Calculated properties

Crystal  Case  Method  Result
tetragonal (P42/nmc) Hf0.5Zr0.5O2 with Zn on 6.25% of the cation sites and W on 6.25% of the cation sites  stress-free, one quasi-random Hf14Zr14Zn2W2O64 cell  r2SCAN+rVV10  mean Zn charge state from Bader partitioning, positive for electron loss 1.39 e; mean Hf charge state from Bader partitioning, positive for electron loss 2.73 e; mean Zr charge state from Bader partitioning, positive for electron loss 2.69 e; mean W charge state from Bader partitioning, positive for electron loss 3.14 e; mean O charge state from Bader partitioning, positive for electron loss -1.33 e
ZB ZnO containing 25% lithium and 25% boron (cation basis)  no applied stress, one SQS realization with cell contents Zn24Li12B12O48  r2SCAN+rVV10  mean Zn charge state from Bader partitioning, positive for electron loss 1.29 e; mean B charge state from Bader partitioning, positive for electron loss 2.42 e; mean Li charge state from Bader partitioning, positive for electron loss 0.89 e; mean O charge state from Bader partitioning, positive for electron loss -1.47 e